Calculated properties

Calculations on LiRuIn2 [Fm-3m, cubic] with PET-OMAD-S (machine-learned potential) yield a formation enthalpy of -0.17 eV/atom.

With r2SCAN meta-GGA, we obtain for barium cuprate [Pmma, orthorhombic] a formation enthalpy of -1.80 eV/atom.

Calculations on B2TaNbO8 [I-4m2, tetragonal] with DFT-LDA yield a formation enthalpy of -3.10 eV/atom.

With PET-OMat-S (machine-learned potential), we obtain for Sc5TiN6 [P-3m1, trigonal] a formation enthalpy of -1.94 eV/atom.

With SevenNet-0 (machine-learned potential), we obtain for CaCd2ZnO4 [Pm, monoclinic] a formation enthalpy of -1.58 eV/atom.

Calculations on TiTaC2 [R-3m, rhombohedral] with SevenNet-0 (machine-learned potential) yield a formation enthalpy of -0.84 eV/atom.

Calculations on Al4P2AsSb [R3m, rhombohedral] with PET-OMat-S (machine-learned potential) yield a formation enthalpy of -0.42 eV/atom.

Calculations on MnFeCo3Pt3 [Pmmm, orthorhombic] with PET-OMat-S (machine-learned potential) yield a formation enthalpy of -0.15 eV/atom.

With SevenNet-0+D3(BJ) (machine-learned potential), we obtain for Li2Nb4O11 [C2/m] a formation enthalpy of -2.46 eV/atom.

With DFT (PBE), we obtain for Sr2HfTiO6 [Amm2] a formation enthalpy of -3.26 eV/atom.

Calculations on LaAl2N3 [P-3m1, trigonal] with DFT (PBEsol) yield a formation enthalpy of -0.97 eV/atom.

Calculations on CoAg [P-6m2, hexagonal] with WC (remark: doubtful: it includes the strain energy of another functional's geometry) yield a formation enthalpy of 0.50 eV/atom.

With PBE+D3, we obtain for LuInO3 [Pnma, orthorhombic] a formation enthalpy of -2.65 eV/atom.

Calculations on Mn2PtPd [Pmmm, orthorhombic] with DFT (PBE) (remark: doubtful: it includes the strain energy of another functional's geometry) yield a formation enthalpy of -0.39 eV/atom.

With TPSS, we obtain for InSbSe3 [R3m, rhombohedral] (remark: doubtful: it includes the strain energy of another functional's geometry) a formation enthalpy of -0.40 eV/atom.

With rSCAN, we obtain for PbSnP2 [P-6m2, hexagonal] (remark: doubtful: it includes the strain energy of another functional's geometry) a formation enthalpy of 0.15 eV/atom.